Computed values

Dy$_6$Mn$_{23}$ (#225) / r²SCAN / volume: 17.7 Å³ per atom
MgAl2Si2 (P-3m1) / r²SCAN / volume: 19.0 Å³ per atom